| Formula | System | Functional | Density of states N(E) averaged over approximately EF ± 0.2 eV [states/eV per atom] |
|---|---|---|---|
| orthorhombic tricopper germanide | (010) plane strained biaxially by +3% | MS1 | 0.275 |